DFT results

When a Si atom (in a molecule with no bond to the surface; bonded to H and 3 N) of intact adsorbed SiH(NMe2)3 on α-cristobalite SiO2(101) with 4.9 single silanols per nm² (coverage 0.61 per nm²) is calculated with HSE06 ΔSCF on r²SCAN+rVV10 geometries (remark: not checked against measurements), the core-level Si 2p3/2 binding-energy shift (relative to Si bonded to H and 3 N in gaseous SiH(NMe2)3) is 0.06 eV.

We ran DFT (r2SCAN) on an In atom (bonded to 6 O; to 5 O without the defect; 2.85 Å from the defect) at interstitial H (charge -1; as a hydroxyl; nearest metals Zn at 2.5 Å, Ga at 2.7 Å, In at 2.9 Å, Ga at 3.3 Å and Ga at 3.6 Å) in low-density a-InGaZnO$_4$ (ρ = 5.24 g/cm³) (remark: not checked against measurements; a learned potential made the glass; metals trap two of the electrons, and in HSE06 such forms are almost never as stable as charge +1; includes a lasting rearrangement of the glass; without the cell's charged background, about 0.2 eV higher per unit of positive charge; with the core hole its sign may differ) and found that its initial-state contribution to the In 1s binding energy shift from the average over In atoms in the defect-free film is -0.06 eV and its initial-state In 1s core-level binding energy shift relative to the same atom in the defect-free structure is -0.26 eV.

When an O atom in an interstitial site of the asymmetric 77° (9 $\bar{5}$ $\bar{4}$ $\bar{3}$)/($\bar{3}$ 8 $\bar{5}$ $\bar{7}$) GB in hcp Ru (stability rank 22 (of 116 sites, from the most stable down) by ML interatomic potential, 1.09 solute atoms per nm² of area) is calculated with r²SCAN + Landauer transport (remark: this method missed its lab check on pure metals' clean boundaries), the increase in resistance-area product over the clean boundary is 0.062 fΩ m², the RA product is 0.766 fΩ m², the average reflection probability R for electrons incident from the (9 $\bar{5}$ $\bar{4}$ $\bar{3}$) grain is 53.2 %, the average reflection probability R for electrons incident from the ($\bar{3}$ 8 $\bar{5}$ $\bar{7}$) grain is 56.7 % and the specific Landauer conductance (per unit area) is 0.7174 ×10¹⁵ S/m².

We ran DFT-PBEsol on the band of the Si-H stretch of SiH2 bonded to two Si (4 modes per cell) at the reacting site before the step H* + H* → H2(g) (with one atom from each of two neighbouring top atoms that aren't dimerised (SiH-H and SiH-H); each site atom also has an outer H) on H-terminated Si(001)-(2×1) (slab model with a cell area of 2.4 nm²) (remark: not checked against measurements; rough, from few k-points) and found that its in-plane IR intensity per cell (x + y) is 390 km/mol.

We ran HISS on Hf-site Lu in ferroelectric orthorhombic hafnium dioxide (M$_{tot}$ = 1 μ_B at q = 0, M$_{tot}$ = 0 μ_B at q = -1) (remark: the same atoms are lower as another defect; the carrier changes its orbital on the way; from an extrapolated curve; such barriers missed their lab check, and real ones can be far lower) and found that its hole capture barrier E$_b$ (classical, CCD, initial charge state q = -1) is 0.01 eV.